First-principles data

C-type O<sub>3</sub>Y<sub>2</sub>, K at an interstitial site | DD-RSH-CAM (remark: the carriers may be the host's own; a lower state may be missing; the host's gap may be too wide; this method missed its lab check) | donor level (+1/0) above E<sub>v</sub> 5.84 eV | donor level (+1/0) below E<sub>c</sub> 1.24 eV
α-quartz GeO2 [P3121], vacancy of Ge, in its lowest form at each charge | DFT-HSE06 (remark: not checked against measurements) | transition level (0/-2) above E<sub>v</sub> 3.66 eV
monoclinic HfO2 [P21/c], Ta on Hf's site | DFT-HSE06 (remark: spin-orbit coupling matters here, and is left out; less sure for a partly filled d or f shell; the host's gap may be too narrow; this method missed its lab check) | donor level (+1/0) above E<sub>v</sub> 4.56 eV | donor level (+1/0) below E<sub>c</sub> 1.12 eV | acceptor level (0/-1) above E<sub>v</sub> 5.18 eV | acceptor level (0/-1) below E<sub>c</sub> 0.50 eV
HfZrO4 [Pc], C on O's site next to F on O's site, an ordered alloy, in its lowest form at each charge | DFT-HSE06 (remark: its two charges lie on unlike sites or axes; not checked against measurements) | transition level (+1/-1) above E<sub>v</sub> 2.90 eV | dε(+1/-1)/dP, referenced to the VBM -1 meV/GPa | pressure dependence of the (+1/-1) level depth below E<sub>C</sub>, d(E<sub>C</sub> − E<sub>T</sub>)/dP 12 meV/GPa
bixbyite O<sub>3</sub>Sc<sub>2</sub>, B substitutional on O | r2SCAN with HSE06 band edges (remark: the host's gap may be too narrow) | acceptor level (0/-1) above E<sub>v</sub> 4.16 eV | acceptor level (0/-1) below E<sub>c</sub> 1.53 eV | transition level (-1/-3) above E<sub>v</sub> 5.11 eV | transition level (-1/-3) below E<sub>c</sub> 0.58 eV
diamond cubic Si, Zn at an interstitial site, N↑ − N↓ equivalent to 1 μB at q = +1 and 0 μB at q = 0 | HISS (remark: this method missed its lab check) | donor level (+1/0) above E<sub>v</sub> 0.97 eV | donor level (+1/0) below E<sub>c</sub> 0.45 eV
Bi on Ga's site in free-standing monolayer GaS | DFT-HSE06 (remark: such values missed their lab check) | double donor level (+2/+1) above E<sub>v</sub> 0.24 eV | double donor level (+2/+1) below E<sub>c</sub> 3.00 eV | ε(+2/+1) − E<sub>vac</sub> -6.54 eV | donor level (+1/0) above E<sub>v</sub> 0.67 eV | donor level (+1/0) below E<sub>c</sub> 2.56 eV | ε(+1/0) − E<sub>vac</sub> -6.10 eV
F substitutional at the Te site of freestanding single-layer 2H-WTe<sub>2</sub> | r2SCAN+rVV10 (remark: such values missed their lab check) | donor level (+1/0) above E<sub>v</sub> 0.50 eV | donor level (+1/0) below E<sub>c</sub> 0.68 eV | ε(+1/0) − E<sub>vac</sub> -4.38 eV | acceptor level (0/-1) above E<sub>v</sub> 1.08 eV | acceptor level (0/-1) below E<sub>c</sub> 0.09 eV | ε(0/-1) − E<sub>vac</sub> -3.79 eV
monoclinic O<sub>2</sub>Zr, N at an interstitial site | G₀W₀@r2SCAN + r2SCAN relaxation energies (remark: a lower state may be missing; the host's gap may be too narrow; not converged with the cell's size; not checked against measurements) | triple donor level (+3/+2) above E<sub>v</sub> 0.92 eV | double donor level (+2/+1) above E<sub>v</sub> 1.91 eV
Y on Mo's site in free-standing monolayer 2H-MoSe2 | r2SCAN+rVV10 (remark: such values missed their lab check) | donor level (+1/0) above E<sub>v</sub> -0.21 eV | donor level (+1/0) below E<sub>c</sub> 1.78 eV | ε(+1/0) − E<sub>vac</sub> -5.79 eV | acceptor level (0/-1) above E<sub>v</sub> 0.75 eV | acceptor level (0/-1) below E<sub>c</sub> 0.82 eV | ε(0/-1) − E<sub>vac</sub> -4.83 eV
rock-salt MgO, Hf substitutional on Mg | r2SCAN with HSE06 band edges (remark: spin-orbit coupling matters here, and is left out; less sure for a partly filled d or f shell; the host's gap may be too narrow) | double donor level (+2/+1) above E<sub>v</sub> 5.66 eV | double donor level (+2/+1) below E<sub>c</sub> 0.88 eV | donor level (+1/0) above E<sub>v</sub> 6.39 eV | donor level (+1/0) below E<sub>c</sub> 0.15 eV
wurtzite GaN, Co at an interstitial site, N↑ − N↓ equivalent to 3 μB at q = +2 and 2 μB at q = +1 | DD-r2SCAN | double donor level (+2/+1) above E<sub>v</sub> 1.34 eV | double donor level (+2/+1) below E<sub>c</sub> 2.35 eV